formula & space group & system & measured & functional & result \\
\hline
cubic ScB12(001) & - & film thickness 11.1 Å & bulk ScB12 (phase not stated): band gap 0 eV (a metal, no gap) & DFT-PBEsol & calculated energy band gap 0.00 eV \\
monoclinic MnFe2Co2 & #12 & - & - & PET-OMat-S (machine-learned potential) & volume 11.5 A^3/atom \\